DFT results

When the (112̄0) face of MAX-phase GaV₂C (4.4 Å thin film) is calculated with DFT (r2SCAN), the workfunction is 4.2 eV.
When a Ni_Ru center in tetragonal CoRuY₂ [P4/mmm, #123] (1 in every 8 substituted) is calculated with DFT (r2SCAN), the near-Fermi-level density of states (DOS, window half-width ≈ 0.4 eV) is 0.572 states/eV per atom.